Crystal, Symmetry, Case, Functional, Remark, Result
CHNH2* → CHNH* + H* on the Al-terminated Ni2Al3(10-11) surface, -, -, harmonic transition-state theory on r²SCAN+rVV10//rev-vdW-DF2, the same calculation in rev-vdW-DF2 missed its lab check on barriers, "log₁₀ of the forward rate constant k_f (s⁻¹) at 200 °C 2.8; log₁₀ of the forward rate constant k_f (s⁻¹) at 300 °C 4.7; log₁₀ of the forward rate constant k_f (s⁻¹) at 400 °C 6.0; log10 of the reverse rate coefficient in s⁻¹ per surface site at 300 °C, for unit coverages of the reacting species -5.2"
Mg replacing Si at the coincidence-lattice interface between Si-terminated CoSi2(111) and N-terminated TaN(0001) in the WC structure, -, "area per solute 0.86 nm², supercell with 7:12 surface cells, rotation angle 10.9°, in-plane strains in TaN of -2.2% and -2.2%", RPBE, "the same calculation in r2SCAN missed its lab check; an idealized interface, with no sites tried inside the TaN; a lower structure may exist; the clean interface may be only metastable; the conductor would break within itself first; the fracture surfaces are metastable", "Rice-Wang strengthening energy per solute atom (positive = strengthening, negative = embrittling), solute remaining on the CoSi2 surface 0.36 eV"
wurtzite GaN, P63mc, "Al on Ga's site next to interstitial N, in its lowest form at each charge", HSE06, not checked against measurements, "relaxation volume of the defect with charge 0 8.8 Å3; biaxial strain coefficient of the formation energy, (001) plane, tensile strain positive, charge state q = 0 -180 meV/%; lowest slope of formation energy vs. tensile strain among defect orientations, uniaxial stress along [100], charge 0 -100 meV/%; strain derivative of the defect formation energy for uniaxial stress along [100] (tensile strain positive), charge state 0, maximum over defect orientations -1 meV/%"
wurtzite AlN, -, "complex of Ge on the Al site and Sc on the Al site, charge 0, spin 1/2, about C1 symmetry, nucleus: N with 3 Al at 1.88 to 1.92 Å and 1 Ge at 1.93 Å, 1.93 Å from the atom with the most spin", HSE06, this charge is never the stable one, principal component of A(¹⁴N) with the smallest absolute value 47.1 MHz; intermediate-magnitude principal value of the ¹⁴N hyperfine tensor 47.3 MHz; ¹⁴N HFC tensor principal value of greatest magnitude 61.0 MHz; core polarisation term of the ¹⁴N isotropic HFCC -3.72 MHz
t-phase Hf0.5Zr0.5O2 (space group P42/nmc) with 6.25 cation% Sr and 12.5 cation% Ta, -, "fully relaxed Hf13Zr13Ta4Sr2O64 supercell, one special quasi-random structure", LDA, "not checked against measurements; the tetragonal cell is distorted, and is tetragonal only on average", mean high-frequency relative permittivity 5.43
"Si(111) fully capped with H on top Si sites, 5.2 nm⁻² of which have been exchanged for F", -, "one impact of a neutral 25 eV Ar atom, incidence normal to the surface, impact site 0.1 Å from the uppermost Si atom, passing 0.10 Å from H sitting 1.5 Å above the top and 0.10 Å from Si sitting at the top, target at 0 K, taken at the strongest force on the projectile", RPBE on r²SCAN geometries, "not checked against measurements; one trajectory, not a mean", potential energy relative to the slab at rest and the projectile at infinity 7.58 eV
a-InGaO (In:Ga = 3:1), -, "In atom (bonded to 6 O at 2.08 to 2.32 Å), quenched structure 7, no defects", HSE06 on r²SCAN geometries, "such values missed their lab check, which had only other elements; a learned potential made the glass", ¹¹⁵In nuclear quadrupole coupling constant (C_Q) -162 MHz
reaction Ni(EtCp)2* → Ni(cyclo[C(CHCH3)CHCHCHCH])(EtCp)* + H* on Ni/Si-terminated NiSi(111) precovered with 5.2 Cl per nm², -, slab cell with a surface area of 1.54 nm², RPBE//rev-vdW-DF2, "the layer rearranges into a higher form than its reference, and a lower one may exist; the search may have missed a lower arrangement of the layer", "ΔE_a,app (covered − clean), with gas-phase reference states 1.25 eV"